{"formula": "the transition state of the gas-phase protolysis Rh(EtCp)(CO)2 + PH3 → Rh(PH2)(CO)2 + EtCpH", "case": "singlet path; EtCpH: 1-ethylcyclopentadiene", "xc": "ωB97X-D3(BJ)", "length of the Rh-C bond being cleaved [Å]": 2.31, "MBO(Rh–C) for the breaking bond": 0.59, "length of the H-P bond being cleaved [Å]": 1.70, "MBO(H–P) for the breaking bond": 0.48, "bond-forming Rh···P distance [Å]": 2.31, "Mayer bond order of the incipient Rh···P bond": 0.75}
{"formula": "CCHC(O)O(ads) → CHC(ads) + CO2(ads) on Pt(111)", "xc": "rev-vdW-DF2", "remark": "this method missed its lab check", "activation barrier relative to the adsorbed reactant [eV]": 1.03}
{"formula": "otherwise H-passivated Si(001)-(2×1) surface", "case": "band of the antisymmetric Si-C stretch of C bonded to four Si (mixed with the rock of SiH3 bonded to C; the higher in wavenumber of 2 such; 2 modes per cell) at the reacting site after the step Si2H6(g) → SiH3* + SiH3* (at the two atoms of one dimer (bare Si and bare C)), supercell cross-section 2.4 nm²", "xc": "r²SCAN+rVV10", "remark": "the product may have lower forms", "average length of the stretching bonds [Å]": 1.977, "Cartesian spring constant between the bonded atoms along the internuclear axis [eV/Å²]": 6.6, "fraction of the band's vibrational character from the assigned motion [%]": 45}
{"formula": "reaction (Cp)* → cyclo[CCHCHCHCH]* + H* on Mo/Si-terminated tetragonal MoSi2(110)", "xc": "harmonic transition-state theory on rev-vdW-DF2", "remark": "this method missed its lab check on barriers", "log10 k_fwd (s⁻¹) at 200 °C": 6.3, "log10 k_fwd (s⁻¹) at 300 °C": 7.7, "log10 k_fwd (s⁻¹) at 400 °C": 8.7, "log10 of the backward rate constant in site⁻¹ s⁻¹ at 300 °C and unit coverages": 6.0}
{"formula": "ruthenium", "sg": "No. 194", "case": "ordered substitutional alloy with S occupying 1/16 of the Ru sites, neutral Ru15S cell of symmetry Pm, in tension along [0001], other stresses relaxed", "xc": "DFT-r2SCAN", "remark": "the cell distorts with no load, and only one orientation of that was followed", "true tensile stress σ at ε = 10% [GPa]": 28.9, "true tensile stress σ at ε = 12.5% [GPa]": 24.5}
{"formula": "monoclinic ZrO2", "sg": "P21/c", "case": "Sc on Zr's site next to a vacancy of O, charge 0, spin 1/2, on the O site with 3 Zr at a mean 2.09 Å, about C1 symmetry, nucleus: Zr with 6 O at 2.04 to 2.26 Å, with the most spin", "xc": "r²SCAN on HSE06 geometries", "remark": "hardly checked against measurements for such a metal; much of the isotropic part may be the PAW potential's error; the isotropic part is numerically unsure by about 3 MHz; the orbital term is left out, and may be large; the isotropic part lacks core polarization; in a test radical the isotropic part was over 25% off the all-electron value", "⁹¹Zr Fermi contact term A_iso [MHz]": -84.7}
{"formula": "MoBr3–Br bond-breaking step MoBr4* → MoBr3* + Br* on Si-terminated Mo3Si(110) with 3.7 N(CH3)2 nm⁻² preadsorbed", "case": "cell cross-section 1.35 nm^2", "xc": "optB88-vdW//rev-vdW-DF2", "remark": "the same calculation in rev-vdW-DF2 missed its lab check on clean surfaces' barriers; the layer rearranges into a higher form than its reference, and a lower one may exist; the search may have missed a lower arrangement of the layer; any barrier to entering the layer is left out", "saddle-point energy with respect to the gaseous reactant [eV]": -1.91}
{"formula": "zinc-blende boron phosphide", "case": "C at an interstitial site", "xc": "DD-RSH-CAM", "remark": "a lower state may be missing; unreliable, as a larger cell changes the relaxation energy greatly; this method missed its lab check on levels", "structural relaxation energy after a defect of charge 0 captures a hole [eV]": 0.20}
{"formula": "clean (110) surface of tantalum", "case": "F atom (bonded to 2 Ta of the surface) of reacted NF3 (split into N (on Ta) and 3 × F (on Ta)), θ = 0.81 nm⁻²", "xc": "r²SCAN on r²SCAN+rVV10 geometries", "remark": "other products may be lower", "ground-state Bader charge of F [e]": -0.76, "Q_Bader of F (final state, incl. core-hole charge) [e]": -0.07, "Bader electrons gained by the adsorbate upon core-hole creation (overestimates the charge transfer)": 0.33}
{"formula": "gas-phase conversion of Ta(OH)2Br3 to Ta(OH)3Br2 via protonolysis by H2O with release of HBr", "xc": "transition-state theory with Eckart tunneling on ωB97M-V//ωB97X-D3(BJ)", "remark": "this method missed its lab check on rates; a lower saddle may exist", "log10 per-collision reaction probability (HPL, 100 °C)": -4.4, "log10 per-collision reaction probability (HPL, 200 °C)": -4.6, "log10 per-collision reaction probability (HPL, 300 °C)": -4.7, "log10 per-collision reaction probability (HPL, 400 °C)": -4.7}
{"formula": "ZnTe (F-43m) at a substitutional Cu doping level of 5.6×10²⁰ cm⁻³ (Zn-site dopant fraction x = 3.12%)", "case": "neutral dopants in a periodic supercell, lattice constants fixed at the undoped r2SCAN+rVV10 values, without SOC", "xc": "DFT-r2SCAN", "remark": "the same calculation in HSE06 missed its lab check", "calculated band gap change of the undoped host at the same hole concentration in a jellium background [eV]": 0.010, "increase in the absorption threshold energy on adding the same number of holes to the undoped host in jellium [eV]": 0.300, "Drude effective mass of the pure host with as many valence-band holes on a homogeneous negative background [mₑ]": 0.525, "unscreened plasma energy of the undoped host at the same hole concentration with a jellium background [eV]": 1.21}
{"formula": "nitrogen on the oxygen site near the interface of a-Al2O3 on a-InGa3Zn2O8", "case": "distance to interface 1 = 5.2 Å, in a-Al2O3, Al coordination number 4", "xc": "DFT-r2SCAN", "remark": "one site in one model; a metastable level in HSE06; includes a wider rearrangement of the stack; not converged with the cell's size; the same calculation in HSE06 missed its lab check", "trap energy ET − EV for the +4/+3 transition, with respect to the a-InGa3Zn2O8 valence band [eV]": 0.35, "trap energy ET − EV for the +2/+1 transition, with respect to the a-InGa3Zn2O8 valence band [eV]": 0.74}
{"formula": "the reaction NHNH* → NHN* + H* on Rh(100)", "xc": "rev-vdW-DF2", "remark": "not checked against measurements", "ΔEr (each adsorbed species calculated separately) [eV]": 0.11}
{"formula": "O_i in low-density a-InGaZnO4 (ρ = 4.75 g/cm³)", "case": "averaged across sites", "xc": "DFT-r2SCAN", "remark": "a learned potential made the glass; not checked against measurements; a lower hop is often missed", "lowest single-hop barrier (charge -2, the spare oxide ion moves on) [eV]": 0.71}
{"formula": "a free-standing (001) film of 6 cation layers cut from monoclinic (P21/c) Hf0.5Zr0.5O2", "case": "Hf and Zr in alternate planes, 2×1 cell, bare, doped with 1 La for Hf and 1 F for O per 53 Å² cell, dopants in the second cation layer at the face with the lower vacuum level before doping", "xc": "r²SCAN+rVV10", "remark": "not checked against measurements", "average effective coordination number (ECN) of lanthanum atoms": 6.8, "mean La bond distance [Å]": 2.389, "average atoms-in-molecules (AIM) charge on lanthanum [e]": 2.17, "mean cation-only coordination number of F": 3, "mean F bond distance [Å]": 2.330, "average atoms-in-molecules (AIM) charge on fluorine [e]": -0.82}
{"formula": "polar orthorhombic (Pca21) Hf0.5Zr0.5O2 with Gd on 12.5% of the cation sites and compensating vacancies on 3.12% of the O sites", "case": "in-plane lattice fixed to the polar phase's (111) plane at +2% biaxial strain, most stable orientation of this phase, one Hf14Zr14Gd4O62 special quasirandom structure", "xc": "DFT-r2SCAN", "remark": "not checked against measurements; the best-oriented polar phase is strongly distorted", "shortest pseudocubic lattice parameter [Å]": 5.147, "pseudocubic lattice parameter bpc, with apc ≤ bpc ≤ cpc [Å]": 5.174, "longest pseudocubic lattice parameter [Å]": 5.311}